Compound & Symmetry & Case & Method & Result & observed \\
\hline
tetragonal Li$_{2}$Mg$_{5}$Ti$_{3}$O$_{5}$N$_{3}$F$_{2}$ & P4/mmm & - & r2SCAN meta-GGA & enthalpy of formation -2.67 eV atom⁻¹ & - \\
monoclinic sodium cobalt silicate & Pc & - & r2SCAN+U & crystal density 3.25 g/cc; energy relative to the most stable decomposition products -13 meV per atom & - \\
tetragonal Hf$_{3}$Os$_{2}$Pd$_{2}$ & I4/mmm & - & r2SCAN meta-GGA & calculated energy band gap 0.00 eV & - \\
Rb2Pt2CuAg & Pmmn & - & r2SCAN meta-GGA & enthalpy of formation 0.16 eV atom⁻¹ & - \\
triclinic S12A7 & P1 & - & r2SCAN meta-GGA & bulk modulus B$_{0}$ 96 GPa & - \\
rhombohedral rubidium metaborate & R-3c & - & r2SCAN meta-GGA & bulk modulus B$_{0}$ 33 GPa & - \\
rutile-type ZrO2 & P42/mnm & - & an optimally tuned hybrid (PBE-based) & tuned short-range Fock exchange fraction α 25.4 %; spread of the Wannier function used for tuning 1.12 Å² & - \\
hexagonal ScMo$_{2}$In$_{2}$C$_{2}$ & P6$_{3}$/mmc & - & r2SCAN meta-GGA & modulus of rigidity 79 GPa; E 202 GPa & - \\
Cs2Pd3RhTe6 & R-3m & - & r2SCAN+rVV10 & magnetic moment 0.00 μB per atom & - \\
tetragonal KLiO & P4/nmm & - & r2SCAN+rVV10 & V/N 12.7 Å³ per atom & - \\
cubic TiPd$_{12}$ & Im-3 & (321) face & r2SCAN meta-GGA & electron work function 4.78 eV & - \\
LaNiSi2 & Cmcm & (101) surface, no spin & r2SCAN meta-GGA & γ$_{surf}$ 1.45 J/m2 & - \\
LiAl5Sb5I & R3m & - & r2SCAN+rVV10 & enthalpy of formation -0.36 eV atom⁻¹ & - \\
rhombohedral KZr$_{3}$P$_{2}$S$_{2}$ & R-3m & - & r2SCAN meta-GGA & enthalpy of formation -1.66 eV atom⁻¹ & - \\
akimotoite (magnesium metasilicate) & R-3 & - & r2SCAN meta-GGA & crystal density 3.81 g/cc; energy relative to the most stable decomposition products 111 meV per atom; cohesive energy (E$_{coh}$) 5.92 eV atom⁻¹ & density = 3.82 g/cm³ (ilmenite, single crystal) \\
cubic BiCu$_{6}$O$_{8}$ & Fm-3m & (111) face, slab: large & RPBE & adsorption energy of atomic oxygen at the GGA-RPBE level 2.64 eV; RPBE-calculated adsorption energy E$_{ads}$ for OOH 3.82 eV; ΔE(*O) − ΔE(*OOH) (GGA-RPBE) -1.18 eV & - \\
orthorhombic LaRu$_{2}$Si & Cmcm & - & vdW-DF-cx & enthalpy of formation -0.55 eV atom⁻¹ & - \\
orthorhombic ScCoSi$_{2}$ & Cmcm & - & r2SCAN meta-GGA & crystal density 4.51 g/cc; energy relative to the most stable decomposition products 70 meV per atom; cohesive energy (E$_{coh}$) 5.18 eV atom⁻¹; density of states at the Fermi level 0.45 per eV per atom & - \\
HfTaO3N & P21/c & - & r2SCAN meta-GGA & modulus of rigidity 123 GPa; E 318 GPa & - \\
orthorhombic ZrAl$_{2}$Ge & Pmma & - & r2SCAN meta-GGA & bulk modulus B$_{0}$ 104 GPa & - \\
monoclinic titanyl sulfate & C2/c & - & r2SCAN meta-GGA & modulus of rigidity 48 GPa; E 117 GPa & - \\
triclinic Zn$_{2}$Ga$_{2}$S$_{5}$ & P1 & - & r2SCAN meta-GGA & V/N 20.8 Å³ per atom & - \\
hexagonal NaBC & P-6m2 & - & HSE06 hybrid DFT & calculated min. direct gap 1.80 eV & - \\
KMgBi & Pnma & - & r2SCAN meta-GGA & bulk modulus B$_{0}$ 27 GPa & - \\